First-principles data

Heusler Mn₂VGe in #225 was studied in GGA-PBEsol, where its average volume per atom equals 11.5 Å^3/atom.

Within r²SCAN, Ba₃Ga₂O₆ in #139 is found to have a calculated bandgap of 1.38 eV.

MgHgCd₂Se₄ in #121 was studied in G0W0 with spin-orbit coupling, where its calculated bandgap equals 1.77 eV.

Within r²SCAN, Ba₂MnO₃ in #15 is found to have an E_form of -2.56 eV atom⁻¹.